{"compound": "a rearranged form of bare C54-TiSi2(001), after adsorbing 11.5 O per nm²", "system": "1.57 nm² cell", "method": "r2SCAN+rVV10", "remark": "a rebuilt layer, which a real surface needn't reach; from a provisional projection; r2SCAN+rVV10's magnetism here may be an artefact", "mean O-Ti ICOHP (added O bonded to 1 Si and 2 Ti, with at least one of those over 0.6 Å above it) [eV]": -3.18, "mean O-Ti bond order ICOBI (added O bonded to 1 Si and 2 Ti, with at least one of those over 0.6 Å above it)": 0.44, "mean O-Si ICOHP (added O bonded to 1 Si and 2 Ti, with at least one of those over 0.6 Å above it) [eV]": -8.66, "mean O-Si bond order ICOBI (added O bonded to 1 Si and 2 Ti, with at least one of those over 0.6 Å above it)": 0.74}
{"compound": "(101) face of alpha-cristobalite SiO2 carrying 4.9 hydroxyls per square nanometre as single silanols", "system": "W atom (in F4HO2W; bonded to 4 F and O, and to O of the surface) of the adsorbed product of the step O-WF5* + H2O2 → O-WF4(OOH)* + HF (earlier: WF6 binds at O-H and loses F as HF), 0.61 nm⁻² coverage", "method": "r2SCAN on r2SCAN+rVV10 geometries", "remark": "the product may have lower forms; less sure, as electrons probably drifted into a level that the hole pulls down", "final-state Bader charge of W, including the core-hole charge [e]": 3.08, "number of electrons gained by the adsorbate on core-hole formation from Bader analysis, which overestimates the charge transfer": 0.35}
{"compound": "clean Si(001)-2×1", "system": "gain peak (mostly the Ge-H stretch of GeH2 bonded to C and Si) in the infrared difference spectrum (after less before, reacting groups only, field normal to the surface, 20 cm-1 line width) of the step GeH3CH3(g) → GeH2CH3* + H* (at the two atoms of one dimer (bare Si and bare Si)), 2.4 nm² cell", "method": "r2SCAN+rVV10", "remark": "the product may have lower forms", "harmonic frequency [1/cm]": 2126}
{"compound": "a free-standing (001) film of 6 cation layers cut from α-PbO2-type (Pbcn) TiO2", "system": "indexed on a 4.5 × 5.5 × 4.9 Å cell, 2×1 cell, with 5 H2O taken up on each face per 50 Å² cell", "method": "PBEsol on r2SCAN+rVV10 geometries", "remark": "not checked against measurements; some molecules are loosely bound and turn easily; sensitive to the arrangement of H", "absolute difference in E_vac between the top and bottom surfaces [eV]": 0.01}
{"compound": "free-standing fluorite (Fm-3m) CeO2(100) slab with 6 cation layers", "system": "in-plane lattice: relaxed, reference area: as cut, surfaces: bare", "method": "r2SCAN+rVV10", "remark": "not checked against measurements; the k-mesh can miss a band edge", "χ (bulk CBM, two-surface average) [eV]": 5.56}
{"compound": "h-boron nitride", "space_group": "No. 194", "system": "boron-site magnesium paired with boron-site carbon, at the measured lattice, charge +1, spin 1/2, about C1 symmetry, nucleus: C with 3 N at 1.31 to 1.40 Å, part of the defect, 4.02 Å from the atom with the most spin", "method": "DD-PBE0 on HSE06 geometries", "isotropic ¹³C hyperfine coupling constant [MHz]": 0.02, "¹³C anisotropic hyperfine parameter b (A∥ = a + 2b) [MHz]": -0.48, "N↑ − N↓ in the atom's Voronoi cell [electrons]": -0.001}
{"compound": "gaseous germanium dichloride (GeCl2)", "system": "Ge atom (bonded to 2 Cl), isolated molecule", "method": "all-electron r2SCAN ΔSCF on r2SCAN+rVV10 geometries", "Ge 3d5/2 chemical shift referenced to the germanium atom bonded to 4 H in the free GeH4 molecule [eV]": 1.61}
{"compound": "amorphous Si3N4 bearing fluorine and NH in a rearranged geometry", "system": "one impact of a neutral 50 eV Ar atom, normally incident, aimed 0.33 Å from H at depth 1.0 Å and 0.78 Å from N at depth 1.8 Å, substrate temperature 0 K, depths relative to the highest substrate atom, negative above it", "method": "r2SCAN molecular dynamics", "remark": "the slab is thin for this impact; one trajectory, not a mean; a learned potential made the glass", "depth z of the projectile 0.8 fs into the simulation [Å]": -1.97, "depth z of the projectile 5 fs into the simulation [Å]": -1.32, "depth z of the projectile 9.2 fs into the simulation [Å]": -0.67, "depth z of the projectile 13.5 fs into the simulation [Å]": -0.02, "depth z of the projectile 16.9 fs into the simulation [Å]": 0.43, "depth z of the projectile 18.4 fs into the simulation [Å]": 0.61}
{"compound": "zircon-type ZrSiO4", "system": "zirconium-site lead", "method": "HSE", "remark": "spin-orbit coupling matters here, and is left out; a charge may not be stable; the host's gap may be too narrow", "acceptor ionization energy (0/-1) [eV]": 3.49, "charge-state transition level (0/-1) under the CBM [eV]": 2.97, "charge-state transition level (-1/-2) referenced to the VBM [eV]": 3.49, "charge-state transition level (-1/-2) under the CBM [eV]": 2.96}
{"compound": "BSG dielectric containing four boron atoms per 15 silicon atoms (represented by Si30B8O72)", "system": "reaction B-O + H2 → B-H + H-O of one molecule with one B-O bond, for cleavage of one typical 1.36 Å bond between the B under attack (bound to 3 O) and the departing O (bound to 1 B and 1 Si, bond angle 149°)", "method": "r2SCAN on r2SCAN+rVV10 geometries", "remark": "barely checked against measurements; the glass is a bond-switching model; probably about 0.2 eV too low, to judge by coupled cluster on molecules", "barrier height ΔE‡ relative to the infinitely separated molecule and glass [eV]": 2.13, "activation energy relative to the molecule's lowest-energy state next to the bond [eV]": 2.13}
{"compound": "amorphous In-Ga-Zn oxide (In:Ga:Zn = 5:1:6)", "system": "O atom (of those within 4 Å) whose 1s level changes most at an O vacancy holding two H (charge 0)", "method": "r2SCAN ΔSCF", "remark": "not checked against measurements; a learned potential made the glass; some sites include a lasting rearrangement of the glass", "average O 1s chemical shift from the mean oxygen binding energy in the defect-free film (6 sites) [eV]": -0.12, "shift in O 1s core-electron binding energy (ΔCEBE) from the O average of the film without defects, minimum of 6 sites [eV]": -0.47, "highest of 6 site-resolved oxygen 1s binding-energy shifts, with the oxygen mean in the defect-free film taken as zero [eV]": 0.41, "1σ of the O 1s CLS (N = 6 sites) [eV]": 0.32}
{"compound": "amorphous In-Zn oxide (In:Zn = 1:2)", "system": "O atom (bonded to 1 In and 2 Zn; 2.53 Å from the defect) at an O vacancy with two H 4.1 and 4.2 Å away (charge 0; as two H on metals; the missing O was bonded to 4 In; the metals nearest to the vacant site are In at 2.3 Å, In at 2.6 Å, In at 2.6 Å, In at 2.8 Å and Zn at 3.0 Å)", "method": "HSE06 on r2SCAN geometries", "remark": "such values missed their lab check; a learned potential made the glass", "electric quadrupole coupling constant C_Q of the O-17 nucleus [MHz]": 4.37}
{"compound": "solid Mg(C7H19Si2)2(C4H10O) (C7H19Si2 has SMILES C[Si](C)(C)[CH-][Si](C)(C)C, C4H10O has SMILES CCOCC)", "system": "crystalline molecular solid of C2221 symmetry, 2 formula units per primitive unit cell", "method": "r2SCAN+rVV10//rev-vdW-DF2", "remark": "the same calculation in rev-vdW-DF2 missed its lab check on differences between like compounds", "electronic sublimation energy (no vibrational corrections) [kJ mol⁻¹]": 154.4, "heat of sublimation at 298 K (approximated as static energy − 2RT) [kJ mol⁻¹]": 149.4}
{"compound": "reactant complex of the gas-phase oxidative addition Ru(chd)(CO)2 + PH3 → RuH(PH2)(chd)(CO)2", "system": "singlet; chd: 1,3-cyclohexadiene", "method": "PW6B95-D3(BJ)//ωB97X-D3(BJ)", "remark": "not checked against measurements", "ΔH(298 K) relative to separated reactants [kJ mol⁻¹]": -142.6}
{"compound": "a-HfO2 on a-In3GaZn2O8", "system": "Ga atom (bonded to 4 O at 1.80 to 1.94 Å; 3.7 Å from the defect's centre; 1.1 Å into the amorphous In3GaZn2O8 from the interface) at an O vacancy with added 2 H (charge +4; 0.3 Å into the amorphous In3GaZn2O8 from the interface) in a stack", "method": "r2SCAN ΔSCF on HSE06 geometries", "remark": "atoms' shifts narrowly missed their lab check; one small model of the interface; includes a wider rearrangement of the stack; the passivant doesn't stay bonded at the defect", "Ga 2p core-level shift (CLS) referenced to the same atom in the defect-free cell [eV]": 0.84}
{"compound": "Si-O bond-breaking step in wet etching of SiO2 (modeled by the Si(OSiH3)F2-OSiH3 cluster) by liquid water", "system": "cluster-continuum, 1 added explicit waters, pure H2O, addition–elimination via an adduct", "method": "LC-ωPBE-D3(BJ)/SMD//B3LYP-D4", "remark": "this method missed its lab check", "ΔG of the reactant complex vs. separated reactants (25 °C) [kJ mol⁻¹]": 24.4, "ΔG of TS1 for Si-O bond formation at 25 °C with respect to the separate reactants [kJ mol⁻¹]": 40.0, "ΔG for forming the first intermediate, an adduct, from the separate reactants at 25 °C [kJ mol⁻¹]": 34.6, "Gibbs energy ΔG at 25 °C of transition state 2 (2 hydrogen transfers) referenced to infinitely separated reactants [kJ mol⁻¹]": 71.4, "relative free energy at 25 °C of the adduct formed as the second intermediate, with the sum of the isolated reactants set to zero [kJ mol⁻¹]": 45.3, "free energy of the third transition state (Si-O bond breaking) with respect to the isolated reactants at 25 °C [kJ mol⁻¹]": 48.6}
{"compound": "Zr2Al2O7 with an amorphous structure", "system": "reaction Al-O + H2 → Al-H + H-O of one molecule with one Al-O bond, at one 1.81 Å bond picked for a low product, with the attacked Al bonded to 5 O, and the leaving O to 2 Al and 1 Zr at angles of 104° and 136° to the bond, with the molecule beside it, before it reacts", "method": "r2SCAN+rVV10", "remark": "a learned potential made the glass", "distance of the departing oxygen atom from the attacked aluminum atom [Å]": 1.87, "distance between the attacked Al and the attacking H of the molecule [Å]": 2.06, "distance between the attacking H of the molecule and the transferred H [Å]": 0.77, "O(leaving)–H(transferred) distance [Å]": 2.19}
{"compound": "magnesium incorporated at one Al lattice site 2.9 Å beneath the NiAl(100) surface (Al-terminated)", "method": "BEEF-vdW on rescaled rev-vdW-DF2 geometries", "remark": "the same calculation in rev-vdW-DF2 missed its lab check on pure metals", "segregation energy relative to the equivalent site 5.7 Å below the surface (negative if this site is favored) [eV]": -0.19}
{"compound": "GaN (10-10) surface, bare before adsorption, with 12.2 × 10¹⁴ H atoms/cm² adsorbed", "system": "surface area of 0.99 nm² per cell", "method": "r2SCAN+rVV10", "⟨q_Bader⟩ before modification, surface Ga sites taking up 1 added H [e]": 1.55, "mean Bader charge of surface Ga bonded to 1 added H, after modification [e]": 1.51, "initial mean bond distance to back-bonded N neighbours, intact bonds, for surface Ga that takes up 1 added H [Å]": 1.867, "mean Ga–N back-bond length after modification, intact back bonds of surface Ga bonded to 1 added H [Å]": 1.964}
{"compound": "gaseous GeCl3(NCO)", "system": "name: trichloro(isocyanato)germane", "method": "G0W0@ωB97X-D3(BJ)//ωB97X-D3(BJ)", "BE of occupied level 7 (levels counted from the highest, degeneracies grouped) [eV]": 16.5, "BE of occupied level 8 (levels counted from the highest, degeneracies grouped) [eV]": 16.7, "BE of occupied level 9 (levels counted from the highest, degeneracies grouped) [eV]": 16.8, "BE of occupied level 10 (levels counted from the highest, degeneracies grouped) [eV]": 18.1}
{"compound": "tungsten", "space_group": "No. 229", "system": "self-supporting film (orientation (110), thickness 1.12 nm), slab of 5 atomic layers, ordered Cl adlayer (7 atoms/nm²) on the top surface", "method": "PBEsol + non-self-consistent spin-orbit coupling on rescaled r2SCAN geometries", "density of states at the Fermi energy per conductor atom [states/(eV atom)]": 0.593}
{"compound": "Ti(OiPr)4 adsorbed on hydroxylated bixbyite In2O3(111), with 3.4 bridging OH per nm²", "system": "not dissociated, surface concentration 0.56E14 cm-2", "method": "rev-vdW-DF2//r2SCAN+rVV10", "remark": "not checked against measurements", "adsorption energy E_ads (negative = exothermic) [eV]": -1.81}
{"compound": "SiO2 on (110)-oriented Si", "system": "Si dangling bond (backed by three Si, a centre of the Pb family) with added F near the interface, distance from interface 2 into the Si: 0.9 Å", "method": "r²SCAN", "remark": "one site in one model; shallow levels aren't counted; a lower structure may be missing", "stable charge state throughout the Si band gap [e]": 0.00}
{"compound": "surface reaction CH3CH2CH2CH2(a) → CH3CH2CH2CH(a) + H(a) on the Si termination of TiSi(210) (unit cell axes b < c < a)", "method": "harmonic transition-state theory on r2SCAN+rVV10//rev-vdW-DF2", "remark": "the same calculation in rev-vdW-DF2 missed its lab check on barriers; the barrier may be too low, as DFT didn't follow the whole path", "base-10 logarithm of the forward reaction rate constant in s⁻¹ at 200 °C": 6.4, "base-10 logarithm of the forward reaction rate constant in s⁻¹ at 300 °C": 7.5, "base-10 logarithm of the forward reaction rate constant in s⁻¹ at 400 °C": 8.3, "log10 of the backward rate constant in site⁻¹ s⁻¹ at 300 °C and unit coverages": 4.6}
{"compound": "rhodium silicide", "space_group": "No. 62", "system": "copper diffusion via vacancies, replacing rhodium, paired with a rhodium vacancy, b the shortest and c the longest axis", "method": "optB86b-vdW on r2SCAN geometries", "remark": "the same calculation in r2SCAN missed its lab check; an upper bound", "E_a for diffusion at constant c_v [eV]": 2.46}
{"compound": "2H-MoS2", "space_group": "P63/mmc", "system": "F on S's site next to O on S's site, 2H polytype, at the measured lattice, charge -1, Cs symmetry, local vibrational mode: the highest of 4", "method": "r²SCAN", "kinetic energy distribution (KED) fraction for the O atom in the defect": 0.76, "kinetic energy distribution (KED) fraction for one molybdenum atom 1.99 Å from the defect's oxygen": 0.10, "kinetic energy distribution (KED) fraction for one molybdenum atom 2.07 Å from the defect's oxygen": 0.03, "kinetic energy distribution (KED) fraction for one molybdenum atom 2.06 Å from the defect's oxygen": 0.03, "angle of the mode eigenvector to the crystallographic c axis at the defect's oxygen atom [degrees]": 19}
{"compound": "amorphous Ga-Zn oxide (Ga:Zn = 2:1)", "system": "Ga atom (with a share of the trapped electrons; neighbours O at 1.86, 1.99 and 2.04 Å; nearest metal Zn at 2.56 Å; 3.43 Å from the defect) at interstitial H (charge -1; as a hydroxyl; nearest metals Ga at 2.4 Å, Ga at 2.4 Å, Ga at 2.7 Å, Zn at 2.8 Å and Ga at 3.1 Å)", "method": "r²SCAN", "remark": "a learned potential made the glass; metals trap two of the electrons; includes a lasting rearrangement of the glass", "additional s electron count in the atom's sphere compared with its defect-free value": 0.16}
{"compound": "cubic lanthanum(III) oxide", "system": "lanthanum-site phosphorus, substitutional site 8a, coordination number 6 with O ligands, mean bond length at the site 2.45 Å", "method": "DD-RSH-CAM", "nearest-neighbour distance d_NN of P (neighbour: O), charge +2 [Å]": 1.52, "Δr(P) from the lattice site, q = +2 [Å]": 0.88, "nearest-neighbour distance d_NN of P (neighbour: O), charge 0 [Å]": 1.61, "Δr(P) from the lattice site, q = 0 [Å]": 0.81}
{"compound": "solid Re(C10H15)(CO)3 (C10H15 has SMILES CC1=C(C)CC(C)=C(C)[CH-]1)", "system": "molecular crystal, sp. gr. P21/c, Z(primitive) = 4, assumed isotypic with the Mn analogue", "method": "rev-vdW-DF2", "remark": "this method missed its lab check on differences between like compounds", "ΔZPE of sublimation [kJ mol⁻¹]": -2.8}
{"compound": "the gas-phase ligand exchange Ta(CH3O)5 + AlCl3 → Ta(CH3O)4Cl + Al(CH3O)Cl2", "method": "PW6B95-D3(BJ)//ωB97X-D3(BJ)", "remark": "not checked against measurements", "singlet TS enthalpy at 298 K with respect to the isolated reactants (step 1 of 2) [kJ mol⁻¹]": -167.9}
{"compound": "niobium arsenide", "space_group": "No. 109", "system": "self-supporting film (orientation (100), thickness 1.73 nm), thickness of 10 atomic planes", "method": "RPBE on rescaled r2SCAN geometries", "remark": "functionals differ widely on its moments", "largest local magnetic moment on any atom [Bohr magnetons]": 0.33, "minimum local magnetic moment (negative if antiparallel to the largest) [Bohr magnetons]": -0.06, "net magnetic moment per 40-atom cell (sum of atomic moments) [Bohr magnetons]": 0.66}
{"compound": "amorphous Ga-Zn oxide (Ga:Zn = 1:2)", "system": "O atom (bonded to 4 Zn; 3.81 Å from the defect) at interstitial H (charge +1; as a hydroxyl; nearest metals Zn at 2.3 Å, Zn at 2.5 Å, Ga at 2.6 Å, Zn at 2.8 Å and Zn at 2.9 Å)", "method": "r²SCAN", "remark": "such values missed their lab check; a learned potential made the glass", "electric quadrupole coupling constant C_Q of the O-17 nucleus [MHz]": 3.81, "quadrupolar asymmetry parameter η_Q": 0.27}